First-principles data

Task: estimate the DFT-HSE06 result for the complex formed by Hf at the Al position and a N vacancy in w-aluminum nitride (charge 0, spin 1, about Cs symmetry, nucleus: N with 4 Al at 1.90 to 1.93 Å and 1 Hf at 2.90 Å, 2.9 Å from the atom with the most spin).
Answer: local p-channel spin population (PAW-sphere projection) 0.031 electrons

Q: What does DFT-HSE06 give for interstitial Rh in α-Al2O3 in R-3c (charge +2, spin 1/2, about Ci symmetry, nucleus: O with 4 Al at 1.90 to 2.10 Å and 1 Rh at 2.01 Å, 2.01 Å from the atom with the most spin, mean of 4 alike)?
A: The local p-channel spin population (PAW-sphere projection) is 0.007 electrons.

Task: estimate the DFT-HSE06 result for a vacancy of O next to a vacancy of Si in ZrSiO4 in I41/amd (charge -3, spin 1/2, about Cs symmetry, nucleus: O with 1 Si at 1.60 Å and 2 Zr at 2.12 to 2.26 Å, 5.82 Å from the atom with the most spin).
Answer: local p-channel spin population (PAW-sphere projection) 0.003 electrons

Task: estimate the DFT-HSE06 result for the complex formed by C at the O position and an O vacancy in monoclinic gallium(III) oxide (charge -1, spin 1/2, on the O site with 3 Ga at a mean 1.91 Å and the O site with 4 Ga at a mean 2.01 Å, about Cs symmetry, nucleus: O with 3 Ga at 1.84 to 1.94 Å, 3.27 Å from the atom with the most spin, mean of 2 alike) (remark: this charge is never the stable one).
Answer: local p-channel spin population (PAW-sphere projection) 0.009 electrons

Task: estimate the DFT-HSE06 result for Sn on Hf's site next to Sn on Hf's site in monoclinic HfO2 in P21/c (charge -1, spin 1/2, about C1 symmetry, nucleus: O with 2 Sn at 2.05 to 2.43 Å and 2 Hf at 2.16 to 2.22 Å, 2.43 Å from the atom with the most spin) (remark: this charge is never the stable one).
Answer: local p-channel spin population (PAW-sphere projection) 0.024 electrons

Q: What does DFT-HSE06 give for the complex formed by Sc at the Ga position and a N vacancy in hexagonal gallium nitride (charge +2, spin 1/2, about Cs symmetry, nucleus: N with 4 Ga at 1.90 to 1.98 Å, 3.73 Å from the atom with the most spin, mean of 4 alike)?
A: The local p-channel spin population (PAW-sphere projection) is 0.022 electrons.

Q: What does DFT-HSE06 give for the complex formed by C at the Si position and Hf at the Si position in β-silicon nitride (charge +1, spin 1/2, about C1 symmetry, nucleus: N with 3 Si at 1.74 to 1.75 Å, 2.89 Å from the atom with the most spin)?
A: The local p-channel spin population (PAW-sphere projection) is 0.033 electrons.

Task: estimate the DFT-HSE06 result for the complex formed by Si at the Y position and a H interstitial defect in cubic yttria (charge +1, spin 1/2, on the Y site with 6 O at a mean 2.28 Å, about C1 symmetry, nucleus: O with 3 Y at 2.20 Å, 2.9 Å from the atom with the most spin) (remark: this charge is never the stable one).
Answer: local p-channel spin population (PAW-sphere projection) 0.023 electrons

Task: estimate the DFT-HSE06 result for Pt at the Zr position in m-zirconium dioxide (charge -3, spin 1/2, about C1 symmetry, nucleus: O with 1 Pt at 2.03 Å and 3 Zr at 2.07 to 2.23 Å, 2.03 Å from the atom with the most spin) (remark: this charge is never the stable one).
Answer: local p-channel spin population (PAW-sphere projection) 0.005 electrons

Task: estimate the DFT-HSE06 result for Cd at the Si position in α-quartz silica (charge +1, spin 3/2, about C1 symmetry, nucleus: O with 1 Si at 1.59 Å and 1 Cd at 2.02 Å, 2.58 Å from the atom with the most spin) (remark: a lower, rearranged state exists).
Answer: local p-channel spin population (PAW-sphere projection) 0.065 electrons

Task: estimate the DFT-HSE06 result for Cr on Hf's site in HfZrO4 in Pc (polar orthorhombic phase, Hf and Zr in alternate (001) planes, charge 0, spin 1, about C1 symmetry, nucleus: O with 1 Cr at 1.79 Å, 1 Hf at 2.32 Å and 1 Zr at 2.32 Å, 1.79 Å from the atom with the most spin).
Answer: local p-channel spin population (PAW-sphere projection) -0.064 electrons

Task: estimate the DFT-HSE06 result for Cr at the La position in A-type lanthana (charge 0, spin 3/2, about Cs symmetry, nucleus: O with 1 Cr at 1.94 Å and 3 La at 2.47 to 2.54 Å, 1.94 Å from the atom with the most spin).
Answer: local p-channel spin population (PAW-sphere projection) 0.008 electrons